First-principles data

formula; symmetry; case; theory; remark; result
orthorhombic ordered Cd0.5Zn0.5S; Pna2_1, no. 33; In incorporated on the Cd sublattice (InCd), defect formation energy minimized over growth conditions; r2SCAN with HSE06 band edges; further charges may be stable; "formation energy with Fermi level at valence band top (charge +1) -1.64 eV; formation energy with Fermi level at valence band top (charge -1) 3.79 eV"
In3AlO6; R-3; interstitial O, in the growth that favours it most; r2SCAN with HSE06 band edges; further charges may be stable; "formation energy with Fermi level at valence band top (charge +1) 1.88 eV; formation energy with Fermi level at valence band top (charge 0) 2.92 eV; formation energy with Fermi level at valence band top (charge -1) 6.58 eV; formation energy with Fermi level at valence band top (charge -2) 9.01 eV"
spinel Y2ZnSe4; -; F incorporated on the Se sublattice (FSe), defect formation energy minimized over growth conditions; r2SCAN+rVV10 with HSE06 band edges; -; "formation energy with Fermi level at valence band top (charge +1) -0.63 eV; formation energy with Fermi level at valence band top (charge 0) 0.41 eV"
tetragonal ordered Mg0.5Zn0.5S; P-4m2, no. 115; Li incorporated on the Mg sublattice (LiMg), defect formation energy minimized over growth conditions; r2SCAN with HSE06 band edges; -; "formation energy with Fermi level at valence band top (charge +1) 1.03 eV; formation energy with Fermi level at valence band top (charge 0) 1.08 eV; formation energy with Fermi level at valence band top (charge -1) 1.97 eV"
orthorhombic CuMgVO4; Cmcm, no. 63; O vacancy (Vac_O), 8g site at (0.25, 0.02, 0.25), under growth conditions most favorable to the defect; r2SCAN with HSE06 band edges; further charges may be stable; "formation energy with Fermi level at valence band top (charge +2) 0.58 eV; formation energy with Fermi level at valence band top (charge +1) 2.12 eV; formation energy with Fermi level at valence band top (charge 0) 3.53 eV"
rhombohedral K3MnCrO8; R3m, no. 160; Ba incorporated on the K sublattice (BaK), 3a site (0, 0, 0.19), in equilibrium with the host's decomposition products; r2SCAN with HSE06 band edges; "further charges may be stable; Its formation energy is below zero at every Fermi level, so either the crystal takes up this defect in bulk, or a competing phase that would limit it isn't listed"; "formation energy with Fermi level at valence band top (charge +1) -1.28 eV; formation energy with Fermi level at valence band top (charge 0) -0.60 eV"
cubic ordered Ga0.875Al0.125P; F-43m, no. 216; Ga vacancy (VGa), 4a position (0, 0, 0), optimal growth conditions for forming this defect; r2SCAN with HSE06 band edges; further charges may be stable; "formation energy with Fermi level at valence band top (charge 0) 3.76 eV; formation energy with Fermi level at valence band top (charge -1) 4.17 eV; formation energy with Fermi level at valence band top (charge -2) 5.26 eV; formation energy with Fermi level at valence band top (charge -3) 6.60 eV"
rhombohedral CdGaSbSe; R3m, no. 160; Li incorporated on the Cd sublattice (LiCd), defect formation energy minimized over growth conditions; r2SCAN+rVV10 with HSE06 band edges; -; "formation energy with Fermi level at valence band top (charge 0) 0.79 eV; formation energy with Fermi level at valence band top (charge -1) 0.82 eV"
rutile GeO2; P42/mnm; N on O's site, in the growth that favours it most; r2SCAN with HSE06 band edges; -; "formation energy with Fermi level at valence band top (charge +1) 2.97 eV; formation energy with Fermi level at valence band top (charge 0) 2.59 eV; formation energy with Fermi level at valence band top (charge -1) 4.97 eV"
collinsite (Ca2Mg(PO4)2·2H2O); -; La incorporated on the Ca sublattice (LaCa), defect formation energy minimized over growth conditions; r2SCAN with HSE06 band edges; further charges may be stable; formation energy with Fermi level at valence band top (charge +1) -2.45 eV
orthorhombic ZnGaON; Pca2_1, no. 29; Mg incorporated on the Ga sublattice (MgGa), reservoirs: phases into which the host would decompose; r2SCAN with HSE06 band edges; further charges may be stable; "formation energy with Fermi level at valence band top (charge 0) 3.33 eV; formation energy with Fermi level at valence band top (charge -1) 4.14 eV"
La2WO6; Pmn21; interstitial O, in the growth that favours it most; r2SCAN with HSE06 band edges; further charges may be stable; formation energy with Fermi level at valence band top (charge -2) 5.77 eV